With DFT-HSE06, we obtain for CdSnP2 (space group P-4m2) (remark: doubtful: it includes the strain energy of another functional's geometry) a formation energy of -0.12 eV per atom. As measured, CdSnP2 (I-42d) has a formation enthalpy of -89.8 kJ/mol, or -0.233 eV/atom.